crystal	space group	system	functional	remark	result
Zn₂SnMgO₄	No. 8	-	GGA-PBEsol	-	bulk modulus B 92 GPa
Mg3PdAl3Ge2	P-62m	(10-10) surface, 5.8 Å film	MS-PBEl	-	vacuum work function 4.06 eV
In₃Ag₅	No. 65	platinum replacing silver (site 1 of 3), 1 out of 20	GAM	-	density of electronic states g(E) within roughly 0.4 eV on either side of the Fermi level 0.340 states/eV per atom
(010) Si₄C₃Ge surface	No. 31	11.5-Å-thick slab	PET-OMat-S (machine-learned potential)	-	surface formation energy 1.06 J/m2
(100) CdCsAs surface	No. 129	11.5-Å-thick slab	r²SCAN	-	surface formation energy 0.38 J/m2
GaIn₂Ag₃Se₆	No. 5	neutral selenium vacancy (site 3 of 6), 24-atom host supercell	HSE06	-	calculated widest gap in the density of states around EF 1.456 eV; calculated energy separation between the highest filled and lowest empty states 1.456 eV
(101̄0) Al₃PtCo₂Zr₃ surface	No. 189	6.0-Å-thick slab	HSE03	-	calculated energy gap 0.00 eV
BaSe₂S	No. 113	-	PBEsol+D3(BJ)	-	calculated energy gap 0.89 eV
(112̄0) CrMoW₂N₄ surface	No. 187	7.0-Å-thick slab	SevenNet-0 (machine-learned potential)	-	surface formation energy 1.12 J/m2
(100) ZnCd₂Te₃ surface	No. 5	6.7-Å-thick slab	GGA-PBEsol	-	calculated energy gap 1.56 eV
Ti₄PbZnN₂	No. 187	aluminum replacing titanium (site 2 of 2), 1 out of 16	rVV10	-	density of electronic states g(E) within roughly 0.4 eV on either side of the Fermi level 0.598 states/eV per atom
GaInBP₃	No. 44	neutral indium self-interstitial, 30-atom supercell, elemental reference states	r²SCAN	doubtful: the cell, or its vacuum, may be too small for this result	E_f 1.61 eV
HfW4O12	I4/mmm	Mo substituting for W, 1 in 16	SG4	doubtful: it includes the strain energy of another functional's geometry	substitution energy E_sub 0.11 eV
ZrHfS₂Se₂	No. 6	2D sheet, 2 ML	GLLB-SC	-	harmonic average of the effective mass of holes over crystal directions 0.263 m_0
double perovskite PtCoLa₂O₆	-	-	GGA-PBEsol	-	frequency of the lowest Γ-point optical mode (negative values denote imaginary frequencies) 78.03 cm-1
SnMgO₂	No. 39	neutral tin vacancy, 32-atom host supercell	rVV10	-	calculated widest gap in the density of states around EF 1.409 eV; calculated energy separation between the highest filled and lowest empty states 1.409 eV